First-principles data

At the r2SCAN level, Hf₄Ta₄GeSi₈As₃SeS₃ in P4mm (metal: Al, role: anode) shows an average voltage vs. Al down to 0.05 V of 0.20 V, an aluminum storage capacity with a lower cutoff voltage of 0.05 V of 188 mAh/g and a volume expansion on discharge to 0.05 V vs. Al metal of 36 %.